Computed values

Task: estimate the DFT (LDA) result for ordered Ge1.5Si1.5N4 (C2, No. 5).
Answer: avg. distance from Si to its 4 NNs 1.738 Å